DFT results

DFT-PBEsol run on tetragonal yttrium oxide chloride (space group P4/nmm), substitutional N on the O site, site fraction 1/8 finished: substitutional energy = 5.9 eV
r2SCAN+rVV10 run on triclinic Pb₇S₂Se₃Te₂ (space group P1̄), substitutional Cl on the Se site (site 1 of 2), site fraction 1/6 finished: substitutional energy = -0.2 eV
DFT-r2SCAN run on B2 TiCo, substitutional Bi on the Co site, site fraction 1/16 finished: substitutional energy = 2.4 eV
DFT-r2SCAN run on orthorhombic Cu₃AsS₄ (space group Pmn2₁), substitutional Pd on the As site, site fraction 1/4 finished: substitutional energy = 0.5 eV
DFT-r2SCAN run on rhombohedral CaMn₂SnO₆ (space group R3), substitutional Cd on the Mn site (site 2 of 2), site fraction 1/8 (remark: doubtful: two programs disagree under PBEsol) finished: substitutional energy = 1.6 eV
DFT-r2SCAN run on MgZrPtAg (space group F-43m), Ta substituting for Zr, 1 in 8 finished: substitutional energy = 1.4 eV
DFT-PBEsol run on Cs5KBi2 (space group P-6m2), Ba substituting for K, 1 in 4 finished: substitutional energy = -0.2 eV
DFT-PBEsol run on monoclinic ordered Sn₀.₄Ge₀.₃Si₀.₃ (space group Cm), substitutional Bi on the Ge site (site 1 of 3), site fraction 1/9 finished: substitutional energy = 0.6 eV